Computed values

c-Si, vanadium interstitial defect, charge +2, spin 3/2, about Td symmetry, nucleus: Si with 4 Si at 2.36 to 2.42 Å and 1 V at 2.76 Å, 2.76 Å from the atom with the most spin, mean of 6 alike; DD-PBE0 on HSE06 geometries; net spin on the atom (in its Voronoi cell) 0.071 electrons